When Cs2Rb2Na8As3P (Fmm2) is calculated with WC (remark: doubtful: it includes the strain energy of another functional's geometry), the E_f is -0.35 eV per atom.

We ran PBEsol on a neutral Yb vacancy (V(Yb)) in YbNi4Au intermetallic (F-43m, #216) (24-atom cell) (remark: doubtful) and found that its DOS near EF (about ±0.4 eV) is 2.900 states/eV per atom and its net magnetic moment of the simulation cell (spin only) is 1.365 Bohr magnetons.